crystal	space group	system	method	remark	result
trigonal ZrNbAlC	P-3m1	-	HSE12	-	electronic DOS in a window of about ±0.4 eV centered on the Fermi energy 0.263 states/eV per atom
rhombohedral GeSbTe3	R3m	sheet, 2-layer-thick film	r²SCAN	doubtful	work function 4.94 eV
triclinic ordered SrTe1.5Se0.5	P1	-	HSE	-	calculated VBM–CBM gap 0.00 eV
orthorhombic Sr5Au2Ga	Fmmm	neutral Ga-site vacancy (V_Ga), 32 atoms/cell	HSE	-	electronic DOS in a window of about ±0.4 eV centered on the Fermi energy 0.635 states/eV per atom
rhombohedral LiLuSe2	R-3m	-	HISS	-	elastic stiffness c44 20.63 GPa; Poisson's ratio (Hill) 0.239; vL (polycrystal) 3.692 km s⁻¹; S-wave velocity of the polycrystalline material 2.163 km s⁻¹; Debye characteristic temperature from elastic data 254.1 K
Nb6TeSe	Pm-3	-	WC	-	electronic DOS in a window of about ±0.4 eV centered on the Fermi energy 0.565 states/eV per atom
Cd2Hg2S2SeTe	Amm2	-	rVV10	-	calculated VBM–CBM gap 0.00 eV
monoclinic Y2Al3Si2	C2/m	-	r2SCAN+D3(BJ)	-	E_form -0.61 eV per atom
tetragonal Ca4PbTe5	I4/mmm	-	PET-OMat-S (machine-learned potential)	-	volume 33.4 Å³/atom
tetragonal Sc4AsSe4	I4/m	(110) slab, t_film = 12.0 Å	HSE	doubtful: it includes the strain energy of another functional's geometry	surface energy σ 0.89 J/m^2
monoclinic La3Ni8Au	Cm	neutral La-site vacancy (V_La) (next to 3 Au, 1 La and 12 Ni), 36-atom cell, μi = μi(pure element)	r²SCAN	doubtful: a label or description may not fit the structure that was computed	defect formation enthalpy ΔHf 1.27 eV
rhombohedral CoCu2Al	R3m	(11-20) slab, t_film = 5.2 Å	r²SCAN	-	total magnetic moment per atom 0.39 μB/atom
monoclinic MgZrNb2O8	P2	neutral Nb-site vacancy (V_Nb) (site 2 of 2), 48 atoms/cell	MS0	-	net spin magnetization integrated over the cell 5 μB; largest on-site spin moment 1.070 μB
Mo3P	C2	S substituting for P, 1 in 8	r²SCAN	-	electronic DOS in a window of about ±0.4 eV centered on the Fermi energy 0.671 states/eV per atom
triclinic AuSn3Sb	P1	neutral Sn self-interstitial (Sn_i), 30-atom cell, μi = μi(pure element)	HSE	doubtful: it includes the strain energy of another functional's geometry	defect formation enthalpy ΔHf 1.79 eV
tetragonal ordered CsCl0.75Br0.25	I4/mmm	(100) slab, t_film = 10.5 Å	HLE17	-	ionization energy 6.84 eV